* FeCo2NiB4 in Pm, C substituting for B (site 3 of 4), 1 in 16: r2SCAN substitution energy 2.2 eV
* TaNiSi in R-3m, (10-11) surface plane, 6.6 Å thick film: HSEsol (remark: doubtful: it includes the strain energy of another functional's geometry) E_surf 2.6 J m⁻²